{"formula": "an N vacancy with added Cl near the interface of pseudomorphic Al0.25Ga0.75N on GaN(0001)", "case": "1.6 Å into the GaN from interface 1, the Ga face, (0001), of GaN against Al0.25Ga0.75N", "xc": "hybrid DFT (HSE06)", "remark": "one site in one model; not checked against measurements", "defect passivation energy with a reservoir of Cl2 molecules and a mid-gap Fermi level in GaN (negative for an exothermic reaction) [eV]": -1.31, "defect passivation reaction energy from HCl evolving 1/2 H2, exothermic negative, EF at midgap of GaN [eV]": -0.34}